PBEsol gives a vanadium dopant on a Zn site in zincite (ZnO) (charge state +3) an on-site force constant of V along the softest direction of 40.8 eV/Å², an intermediate principal value of the onsite force-constant tensor Φii of the vanadium atom of 42.5 eV/Å² and a V self-force constant along the stiffest principal axis of 42.5 eV/Å². r2SCAN+SOC gives Sn3Ba5 (space group I4/mcm, no. 140) (relaxed using the r2SCAN functional) (remark: its Fermi surface is small, so slight doping could change this greatly) an average carrier speed at the Fermi level of 2.55 ×10⁵ m/s. LAK on r2SCAN geometries predicts that an O atom (bonded to 2 In and 1 Zn; 3.37 Å from the defect) at an O vacancy (charge 0; the missing O was bonded to 3 In; nearest metals In at 1.8 Å, In at 1.9 Å, In at 2.5 Å, In at 3.2 Å and Zn at 3.5 Å) in amorphous InGaZnO_x (In/Ga/Zn molar ratio 2/1/2) (remark: such values missed their lab check; a learned potential made the glass) has a ¹⁷O quadrupole coupling constant (C_Q) of -2.88 MHz. RPBE//rev-vdW-DF2 gives the reaction dmap* → CH3CHCH2N(CH3)CH3* + O* on Ni/Si-terminated NiSi(111) (dmap: 1-dimethylamino-2-propoxide) (remark: not checked against measurements) a ΔrE for separately adsorbed species of -1.12 eV. r2SCAN predicts that grain boundary diffusion of F in bcc W along the Σ3(111)[1-10] symmetric tilt boundary (remark: this method missed its lab check) has an Em of interstitial F along [1-10] of 0.55 eV and an Em of interstitial F along [11-2] of 0.55 eV. HISS predicts that O_i in amorphous InGaZnO4 with a low mass density of 5.24 g/cm³ (site where it relaxes to a peroxide ion in the 0 charge state, with one O coordinated to In at 2.14 and 2.15 Å and the other to Zn at 2.04 Å and In at 2.28 Å) (remark: a learned potential made the glass; not checked against measurements, and a related check on crystals missed; one site in one model; includes a lasting rearrangement of the glass) has a (0/2-) CTL below the CBM of 1.63 eV and a (0/2-) CTL above the VBM of 1.72 eV. DD-PBE0 predicts that the N_O defect in a-In-Zn-O (In/Zn = 1/1) (at an O site with original bond lengths of 1.86 and 1.88 Å (Zn–O) and 2.07 Å (In–O), EF at the CBM, relative to ½N2 and ½O2) (remark: a learned potential made the glass; not checked against measurements, and a related check on crystals missed; one site in one model) has a defect formation energy, q = +1 of 5.45 eV and a defect formation energy, q = -1 of 3.89 eV. harmonic transition-state theory on RPBE//rev-vdW-DF2 gives the reaction Ru(C6H6)(chd)* → Ru(C6H6)* + chd* on Ru(10-15) (chd: 1,3-cyclohexadiene) (remark: the barrier may be too low, as DFT didn't follow the whole path; DFT didn't follow the whole path) a log10(kf/s⁻¹) at 200 °C of 9.3, a log10(kf/s⁻¹) at 300 °C of 10.0, a log10(kf/s⁻¹) at 400 °C of 10.4, a log₁₀(k_−1/s⁻¹), reverse step, per site with θ = 1 for each reacting adsorbate, T = 300 °C of -12.2 and a log10 of the reactive uptake coefficient per gas-surface collision at T = 300 °C of 0.0. LAK + Boltzmann transport with a constant mean free path predicts that padmaite (PdBiSe) (relaxed using the r2SCAN functional) (remark: the same calculation in r2SCAN missed its lab check; the mean Hall coefficient's sign depends on the scattering that is assumed) has an ordinary Hall coefficient R0 in the weak-field limit at 295 K (negative for electron-like carriers) of 8.93 ×10⁻¹⁰ m³/C. PBE0-D3(BJ)//ωB97X-D3(BJ) gives the reactant complex of the gas-phase ligand exchange Pt(MeCp)(CH3)3 + AlH3 → PtH(MeCp)(CH3)2 + AlH2(CH3) (multiplicity = 1) (remark: not checked against measurements) a ΔH_298 with respect to the isolated reactants of -83.8 kJ/mol. r2SCAN+rVV10 predicts that a surface O atom (bonded to H and Si, and to Al of the adsorbate; donating an H bond to O; 0.1 Å below the adsorbate-free surface's top heavy atom) beside intact adsorbed AlCl3 on amorphous SiO2 with a surface OH density of 4.1 nm⁻² (adsorption density 0.69 nm⁻²) (remark: one small patch, and a learned potential made the glass; the surface is metastable, as it has a lower form) has a length of the O–H bond of 1.06 Å, a length of the O–Si bond of 1.65 Å, an interatomic distance of the O-Al bond (substrate to adsorbate) of 1.85 Å and a H···A contact length of the donated hydrogen bond (A = O) of 1.39 Å. r2SCAN predicts that the 20 O atoms (those within 4 Å of the defect) at an O vacancy holding one H (charge -1; as H on metal; the missing O was bonded to 3 In and 1 Ga; nearest metals Ga at 1.3 Å, In at 1.7 Å, In at 2.6 Å, In at 2.6 Å and In at 3.7 Å) in amorphous In-Ga-O with In:Ga = 3:1 (remark: not checked against measurements; a learned potential made the glass; metals trap two of the electrons, and in HSE06 such forms are almost never as stable as charge +1; without the cell's charged background, about 0.2 eV higher per unit of positive charge) has a mean O 1s ΔBE (initial state, same atoms, defective minus defect-free) of -0.05 eV.